Calculated properties

Formula & Symmetry & Case & Method & Maximum S²σ/τ at 300 K for abs(S) ≥ 100 μV/K [×10¹⁰ W/(m K² s)] \\
\hline
CuAlGeS4 & I-4 & electrons & r2SCAN + spin-orbit coupling & 5.5 \\